rhombohedral RuCa₃NaO₆ in R3̄c, No. 167 was studied in r2SCAN, where its bulk modulus equals 113 GPa.